[r2SCAN+rVV10] pseudomorphic Ir/Mo(110): lower principal misfit strain (positive if stretched) (against its own fcc (111)) = -5.3 %, higher principal misfit strain (positive if stretched) (against its own fcc (111)) = 15.9 %, biaxial misfit strain (positive if stretched) (against bcc (110) at the same volume per atom) = 3.3 %
[r2SCAN+rVV10] pseudomorphic Mo on bare θ-TaN(0001), ending in Ta: lower principal misfit strain (positive if stretched) (against its own bcc (110)) = -6.8 %, higher principal misfit strain (positive if stretched) (against its own bcc (110)) = 14.2 %, biaxial misfit strain (positive if stretched) (against fcc (111) at the same volume per atom) = 4.6 %
[r2SCAN+rVV10] pseudomorphic V on Ir(111): lower principal misfit strain (positive if stretched) (against its own bcc (110)) = -8.9 %, higher principal misfit strain (positive if stretched) (against its own bcc (110)) = 11.6 %, biaxial misfit strain (positive if stretched) (against fcc (111) at the same volume per atom) = 2.3 %
[r2SCAN+rVV10] pseudomorphic molybdenum on a single layer of MoS₂: lower principal misfit strain (positive if stretched) (against its own bcc (110)) = 0.9 %, higher principal misfit strain (positive if stretched) (against its own bcc (110)) = 23.6 %, biaxial misfit strain (positive if stretched) (against fcc (111) at the same volume per atom) = 13.3 %
[r2SCAN+rVV10] pseudomorphic Nb on Ir(111): lower principal misfit strain (positive if stretched) (against its own bcc (110)) = -17.7 %, higher principal misfit strain (positive if stretched) (against its own bcc (110)) = 0.8 %, biaxial misfit strain (positive if stretched) (against fcc (111) at the same volume per atom) = -7.6 %